Calculated properties

Si3N4 (amorphous, 4.3 F and 4.3 NH per nm² of surface), reaction F* + RuO4 → RuO4F* (bound by one of its O in the place of that F), 1.16 nm² cell, gas at 10 Pa | transition-state theory on rev-vdW-DF2//r2SCAN+rVV10 (remark: this method missed its lab check on sticking probabilities; a higher saddle may lie on the way; its edge-sharing tetrahedra may be unusually reactive; one patch of a glass that a learned potential made; the slab has a lower form; with estimated vibrations) | log10 of the forward rate constant from the adsorbed state (s⁻¹) at 250 °C: -2.8
(101) face of α-cristobalite (SiO2) bearing 4.9 chlorine atoms per square nanometer, reaction aniline → NHPh* + H* (by N-H scission, opening one of the surface's Si-O bonds), 1.63 nm² cell, gas at 10 Pa | transition-state theory on ωB97M-V//r2SCAN+rVV10 (remark: r2SCAN+rVV10 missed its lab check on sticking probabilities; with estimated vibrations) | log10 of the forward rate constant from the adsorbed state (s⁻¹) at 250 °C: -6.0